DFT results

At the DFT (r2SCAN) level, hexagonal ZnLi₃Na₃O₄ (No. 186) shows an enthalpy of formation of -1.61 eV atom⁻¹.
According to DFT (r2SCAN), Mn5Sc2S8 (I-4m2) has an enthalpy of formation of -1.34 eV atom⁻¹.
At the r2SCAN+U level, rhombohedral FeAl₂P₃O₁₂ (No. 167) shows an enthalpy of formation of -2.67 eV atom⁻¹.
At the DFT (r2SCAN) level, orthorhombic Mo₅Ta₃C₄N₄ (No. 25) shows an enthalpy of formation of -0.66 eV atom⁻¹.